DFT results

With HSE, we obtain for Cu replacing Ga near the interface of an amorphous Al2O3 layer on amorphous InGa3Zn2O8 (layer: amorphous InGa3Zn2O8, distance from interface 1: 0.4 Å, bonded atoms: 4 O) (remark: one site in one model; the glass itself may hold the carrier; not converged with the cell's size; includes rebonding) a vertical charge transition level above the VBM of amorphous InGa3Zn2O8 (charge -2 → -1) of 1.20 eV, an E(q = -1, geometry of q = -2) − E(q = -1, relaxed geometry) of 1.55 eV and a ΔQ (-1/-2) of 21.0 amu^½ Å.